Calculated properties

GGA-PBEsol predicts that SrTiF6 in R-3m (-0.75% biaxial strain in the (0001) plane) (remark: without LO-TO splitting) has a highest zone-center phonon frequency of 624 cm⁻¹.